Calculated properties

Compound; Space group; System; Method; Remark; Result
bixbyite In2O3; Ia-3; C on O's site next to Ga on In's site, charge +3, spin 1/2, on the In site with 6 O at a mean 2.19 Å, about C1 symmetry, nucleus: In with 5 O at 2.08 to 2.19 Å, 4.11 Å from the atom with the most spin; r2SCAN on HSE06 geometries; probably depends on the cell's size; "¹¹⁵In nuclear quadrupole coupling constant -176 MHz; spin-up minus spin-down electron count in the atom's Voronoi cell 0.062 electrons"
wurtzite GaN; P63mc; In on Ga's site next to Mg on Ga's site, charge 0, spin 1/2, about C1 symmetry, nucleus: In with 4 N at 2.07 to 2.13 Å, part of the defect, 4.6 Å from the atom with the most spin; HSE06; "may not be the lowest state of this charge; the cell is far too small for this state; sensitive to the k-mesh"; "¹¹⁵In nuclear quadrupole coupling constant -92.7 MHz; EFG asymmetry parameter η 0.52; spin-up minus spin-down electron count in the atom's Voronoi cell -0.001 electrons; site-projected net spin of s character (PAW sphere) -0.002 electrons; site-projected net spin of p character (PAW sphere) 0.001 electrons; d-orbital spin population in the atom's PAW sphere 0.003 electrons"
InGaZnO4; P2/m; Zn on Ga's site next to a vacancy of O, Ga and Zn ordered in rows, charge 0, spin 1/2, on the O site with 2 Ga and 2 Zn at a mean 1.99 Å, about Cs symmetry, nucleus: In with 6 O at 2.16 to 2.21 Å, 4.86 Å from the atom with the most spin, mean of 2 alike; HSE06; this charge is never the stable one; "¹¹⁵In nuclear quadrupole coupling constant 153 MHz; EFG asymmetry parameter η 0.74; spin-up minus spin-down electron count in the atom's Voronoi cell 0.002 electrons; site-projected net spin of s character (PAW sphere) 0.002 electrons"
monoclinic HfO2; P21/c, monoclinic; Sc_Hf-In_Hf pair, charge -1, spin 1/2, about C1 symmetry, nucleus: In with 7 O at 2.10 to 2.40 Å, part of the defect, 2.4 Å from the atom with the most spin; HSE06; a lower, rearranged state exists; "¹¹⁵In nuclear quadrupole coupling constant 155 MHz; EFG asymmetry parameter η 0.14; spin-up minus spin-down electron count in the atom's Voronoi cell 0.002 electrons; site-projected net spin of s character (PAW sphere) -0.006 electrons; site-projected net spin of p character (PAW sphere) -0.003 electrons; d-orbital spin population in the atom's PAW sphere 0.007 electrons"